Computed values

formula, theory, remark, result, lab value
gadolinium scandate (110) on a tungsten diselenide (0001) substrate, r2SCAN+rVV10 with HSE06 band edges, 4f levels left out, valence offset (film less substrate) -1.17 eV; conduction offset (film less substrate) 3.69 eV, -
P-3m1 Mg3Sb2(0001) on R-3m RbHoO2(10-14), r2SCAN+rVV10, -, work of separation 1.02 J/m²; shortest distance across 1.96 Å; interface dipole 2.11 eV, -
"aluminum nitride (10-10) on an osmium diantimonide (110) substrate, fit 3", r2SCAN+rVV10 with HSE06 band edges, -, valence offset (film less substrate) -1.68 eV; conduction offset (film less substrate) 3.08 eV, -
W on Si(111), r2SCAN with HSE06 band edges, -, electron barrier 0.542 eV; hole barrier 0.577 eV, "W on Si: Schottky barrier for electrons 0.65 eV (photoelectric response), Schottky barrier for holes 0.45 eV (p-type Si)"